Simulation summary

Calculations on Na4 O5 U1 (I4/m) ([001] axis strained uniaxially by +2.25%) with PET-OMat-S (machine-learned potential) yield an E$_{strain}$ of 2.477 meV atom⁻¹ and a longitudinal stress in uniaxial tension (+) or compression (−) of 2.567 GPa. Calculations on Cu5 O4 P1 Te1 (P4/nmm) with DFT (PBEsol) yield a conduction-band effective mass of 0.25 m0. Calculations on beta1-potassium hexafluorouranate(IV) with PBEsol+SOC yield a maximum local spin moment of 1.582 Bohr magnetons and a max. abs. orbital moment on a single atom of 2.774 Bohr magnetons. Calculations on h-zirconium ruthenium phosphide (+1% equibiaxial strain in (11-20)) with LAK (remark: doubtful: the average over energy may be far from the value at the Fermi level itself, and can even change the other way) yield a mean density of states in a window of roughly ±0.2 eV centred on E$_{F}$ of 0.587 states/eV per atom. With DFT-LDA, we obtain for Ca2 O3 Zn1 (P-3m1) a conduction-band effective mass of 0.38 m0. With r²SCAN+D3(BJ)-ATM, we obtain for cubic BaTiO3 (Pm-3m) an energy relative to the Amm2 phase of 6.42 meV atom⁻¹. With r2SCAN meta-GGA, we obtain for In1 Pd5 Zr4 (P4/mmm) ([110] axis strained uniaxially by -1%) a strain averaged over the two transverse directions of 0.379 %. With DFT (PBEsol), we obtain for Cr3 Pt4 (I4/mmm) a formation energy of -0.15 eV per atom. With BEEF-vdW, we obtain for ordered Cd$_{0.125}$Hg$_{0.375}$Zn$_{0.5}$Se (P3m1) (-1.6% equibiaxial strain in (10-10)) a calculated E$_{gap}$ of 0.00 eV. Calculations on copper aluminate spinel ([001] axis strained uniaxially by +1%) with r2SCAN meta-GGA yield a mean density of states in a window of roughly ±0.4 eV centred on E$_{F}$ of 0.398 states/eV per atom, a spin polarization ratio near the Fermi energy of -96.87 %, a maximum local spin moment of 0.668 Bohr magnetons, an E$_{strain}$ of -0.802 meV atom⁻¹ and a longitudinal stress in uniaxial tension (+) or compression (−) of -0.830 GPa. Calculations on Hf1 S6 Sn1 Sr2 (P4mm) with DFT (PBEsol) yield a mean density of states in a window of roughly ±0.2 eV centred on E$_{F}$ of 0.110 states/eV per atom. With DFT (PBEsol), we obtain for Ti2Co3Sn2 (R3m) an a-axis lattice constant of 4.192 Å, a length of lattice vector c of 20.34 Å, a theoretical density of 8.204 g/cc and a mean nearest-neighbour distance of 2.535 Å.